compound & system & theory & remark & activation energy E$_a$ measured from the adsorbed state [eV] & E(TS) − E(separated reactants) [eV] & reverse barrier from the adsorbed products [eV] & effective barrier with desorption included (largest climb from any state to a later one along the reaction path) [eV] \\
\hline
hydroxylated α-cristobalite SiO$_2$(101) (single silanols, 4.9 OH/nm²) & reaction O-SnCl3* + NH3 → O-SnCl2(NH2)* + HCl (co-reactant's ligand exchange; following O-H* + SnCl4 → O-SnCl3* + HCl; the grafted Sn is bonded to one O of the surface), computational cell spanning 1.63 nm^2 & HSE06-D3(BJ)//r2SCAN+rVV10 & r2SCAN+rVV10 missed its lab check on barriers; a lower path may exist & 1.40 & 0.04 & 0.09 & 1.82 \\